compound	space group	theory	valence-band separation Ev1 − Ev2 [eV]
C10H12CdO8	C2/c	r2SCAN+rVV10	0.00
C6H14F4HfN2O2	C2/c	r2SCAN+rVV10	0.00
LiBi2InO6	R3	r2SCAN meta-GGA	1.30
Ra4PbO5	I4	r2SCAN meta-GGA	0.44
Tl2PrScTe4	P2/m	r2SCAN+rVV10	0.93
CaCeAs2	R-3m	r2SCAN+rVV10	0.00
C16H16FN3O4	P-1	r2SCAN+rVV10	0.00
C14H16N2O6S2	P2_1/c	r2SCAN+rVV10	0.00
C19H16N4S	P-1	r2SCAN+rVV10	0.07
CaZn2N2	P-3m1	r2SCAN meta-GGA	0.00
LaHgO2Cl	P21/m	r2SCAN meta-GGA	0.06
RbTl2In3F12	R-3m	r2SCAN meta-GGA	0.01
Rb2Nb3O5Cl7	C2/c	r2SCAN meta-GGA	0.00
Mg3P2	P-3m1	r2SCAN meta-GGA	0.42
Sr2LuSbO6	R-3	r2SCAN meta-GGA	0.07
(C2H6OS)(CHBr3)	Cc	r2SCAN+rVV10	0.01